Formula  Symmetry  Method  Bulk modulus in the Reuss approximation at 300 K calculated with the PBEsol functional [GPa]
AgZn  Pnma  PBEsol, Reuss's bound at 300 K  102
Na2SrHgSb2  P3m1  PBEsol, Reuss's bound at 300 K  30.1